Calculated properties

Formula	Theory	Remark	Result
amorphous Sn6Se94	r2SCAN+rVV10	a learned potential made the glass	harmonic lattice specific heat C_V at 500 K 0.302 J/g·K; harmonic lattice specific heat C_V at 600 K 0.303 J/g·K
amorphous Si80Mg20 oxynitride with 80% N	r2SCAN+rVV10	a learned potential made the glass	harmonic lattice specific heat C_V at 500 K 0.978 J/g·K; harmonic lattice specific heat C_V at 600 K 1.04 J/g·K
amorphous silicon barium oxynitride (Ba/(Si+Ba) = 0.25, N/(N+O) = 0.51)	r2SCAN+rVV10	a learned potential made the glass	harmonic lattice specific heat C_V at 100 K 0.188 J/g·K; harmonic lattice specific heat C_V at 150 K 0.283 J/g·K; harmonic lattice specific heat C_V at 200 K 0.365 J/g·K; harmonic lattice specific heat C_V at 250 K 0.434 J/g·K; harmonic lattice specific heat C_V at 300 K 0.492 J/g·K; harmonic lattice specific heat C_V at 400 K 0.577 J/g·K
amorphous Se0.48Te0.34Ge0.18	r2SCAN+rVV10	a learned potential made the glass	harmonic lattice specific heat C_V at 500 K 0.260 J/g·K; harmonic lattice specific heat C_V at 600 K 0.261 J/g·K
amorphous hafnium aluminum oxynitride (Al/(Hf+Al) = 0.29, N/(N+O) = 0.49)	r2SCAN+rVV10	a learned potential made the glass	harmonic lattice specific heat C_V at 100 K 0.115 J/g·K; harmonic lattice specific heat C_V at 150 K 0.172 J/g·K; harmonic lattice specific heat C_V at 200 K 0.220 J/g·K; harmonic lattice specific heat C_V at 250 K 0.258 J/g·K; harmonic lattice specific heat C_V at 300 K 0.287 J/g·K; harmonic lattice specific heat C_V at 400 K 0.324 J/g·K
amorphous In39Sn39Ge22 oxide	r2SCAN+rVV10	a learned potential made the glass	harmonic lattice specific heat C_V at 500 K 0.458 J/g·K; harmonic lattice specific heat C_V at 600 K 0.474 J/g·K
amorphous B-N-Si (26 at.% N and 21 at.% Si, balance B, 2.115 g/cc)	r2SCAN+rVV10	a learned potential made the glass	harmonic lattice specific heat C_V at 100 K 0.234 J/g·K; harmonic lattice specific heat C_V at 150 K 0.424 J/g·K; harmonic lattice specific heat C_V at 200 K 0.603 J/g·K; harmonic lattice specific heat C_V at 250 K 0.760 J/g·K; harmonic lattice specific heat C_V at 300 K 0.894 J/g·K; harmonic lattice specific heat C_V at 400 K 1.10 J/g·K
amorphous Ta58La42 oxide	r2SCAN+rVV10	a learned potential made the glass	harmonic lattice specific heat C_V at 500 K 0.351 J/g·K; harmonic lattice specific heat C_V at 600 K 0.362 J/g·K
amorphous Ta0.65Hf0.35O2.33	r2SCAN+rVV10	a learned potential made the glass	harmonic lattice specific heat C_V at 100 K 0.123 J/g·K; harmonic lattice specific heat C_V at 150 K 0.180 J/g·K; harmonic lattice specific heat C_V at 200 K 0.224 J/g·K; harmonic lattice specific heat C_V at 250 K 0.258 J/g·K; harmonic lattice specific heat C_V at 300 K 0.283 J/g·K; harmonic lattice specific heat C_V at 400 K 0.317 J/g·K
amorphous Hf0.54Si0.27Zr0.19O2	r2SCAN+rVV10	a learned potential made the glass	harmonic lattice specific heat C_V at 100 K 0.141 J/g·K; harmonic lattice specific heat C_V at 150 K 0.213 J/g·K; harmonic lattice specific heat C_V at 200 K 0.270 J/g·K; harmonic lattice specific heat C_V at 250 K 0.314 J/g·K; harmonic lattice specific heat C_V at 300 K 0.348 J/g·K; harmonic lattice specific heat C_V at 400 K 0.393 J/g·K
amorphous Si0.94Ge0.06Ox	r2SCAN+rVV10	a learned potential made the glass; the cells have voids	harmonic lattice specific heat C_V at 500 K 0.933 J/g·K; harmonic lattice specific heat C_V at 600 K 0.995 J/g·K
amorphous aluminum lanthanum yttrium oxynitride (La/(Al+La+Y) = 0.08, Y/(Al+La+Y) = 0.06, N/(N+O) = 0.3)	r2SCAN+rVV10	a learned potential made the glass	harmonic lattice specific heat C_V at 500 K 0.809 J/g·K; harmonic lattice specific heat C_V at 600 K 0.849 J/g·K
amorphous Se0.73In0.16S0.11	r2SCAN+rVV10	a learned potential made the glass	harmonic lattice specific heat C_V at 100 K 0.224 J/g·K; harmonic lattice specific heat C_V at 150 K 0.263 J/g·K; harmonic lattice specific heat C_V at 200 K 0.282 J/g·K; harmonic lattice specific heat C_V at 250 K 0.292 J/g·K; harmonic lattice specific heat C_V at 300 K 0.298 J/g·K; harmonic lattice specific heat C_V at 400 K 0.305 J/g·K
amorphous silicon aluminum oxynitride (Al/(Si+Al) = 0.32, N/(N+O) = 0.68)	r2SCAN+rVV10	a learned potential made the glass	harmonic lattice specific heat C_V at 500 K 0.973 J/g·K; harmonic lattice specific heat C_V at 600 K 1.04 J/g·K
amorphous Si0.81Li0.12B0.07O1.78	r2SCAN+rVV10	a learned potential made the glass	harmonic lattice specific heat C_V at 500 K 1.02 J/g·K; harmonic lattice specific heat C_V at 600 K 1.09 J/g·K
amorphous B0.66N0.26C0.08 (3.087 g/cc)	r2SCAN+rVV10	a learned potential made the glass; the glass is under strong stress	harmonic lattice specific heat C_V at 500 K 1.42 J/g·K; harmonic lattice specific heat C_V at 600 K 1.59 J/g·K